First-principles data

Calculations on adsorbed NbCl₅ on a bare monoclinic HfO₂ (1̄11) surface (not dissociated, surface concentration 0.76E14 cm-2) with r²SCAN+rVV10 (remark: at best metastable, as a reacted form is lower in r2SCAN+rVV10) yield a deformation energy of the surface of 1.75 eV, a deformation energy of the adsorbate of 1.74 eV, an interaction energy of the deformed adsorbate and surface of -6.91 eV, a nonlocal dispersion term of the adsorption energy of -0.69 eV, a zero-point energy change on adsorption of 0.03 eV and a highest harmonic wavenumber of the adsorbate of 397 cm-1.
Calculations on NF₃ adsorbed on the clean β-Si₃N₄(0001) surface (not dissociated, surface concentration 0.67E14 cm-2) with r²SCAN+rVV10 (remark: the surface is metastable, as it has a lower form; at best metastable, as a reacted form is lower in r2SCAN+rVV10) yield a deformation energy of the surface of 0.07 eV, a deformation energy of the adsorbate of 0.08 eV, an interaction energy of the deformed adsorbate and surface of -0.81 eV, a nonlocal dispersion term of the adsorption energy of -0.20 eV, a zero-point energy change on adsorption of 0.06 eV and a highest harmonic wavenumber of the adsorbate of 1092 cm-1.